Calculated properties

MgAgAu2 [#225] / r2SCAN meta-GGA / average Bader charge of Mg: 1.64 e / average Bader charge of Ag: 0.09 e / average Bader charge of Au: -0.86 e
ScSn [#63] / r2SCAN meta-GGA / average Bader charge of Sc: 1.44 e / average Bader charge of Sn: -1.44 e
Ba4GaIr2O10 [#36] / r2SCAN meta-GGA / average Bader charge of Ba: 1.60 e / average Bader charge of Ga: 1.94 e / average Bader charge of Ir: 1.75 e / average Bader charge of O: -1.18 e
Cu2ZnIn [#123] / r2SCAN meta-GGA / average Bader charge of Cu: -0.19 e / average Bader charge of Zn: 0.20 e / average Bader charge of In: 0.19 e